Computed values

| crystal | symmetry | system | theory | theoretical energy band gap [eV] |
|---|---|---|---|---|
| monoclinic LaAg5Se4 | C2/m, No. 12 | under biaxial strain of -0.8% in the (100) plane | HSE | 0.52 |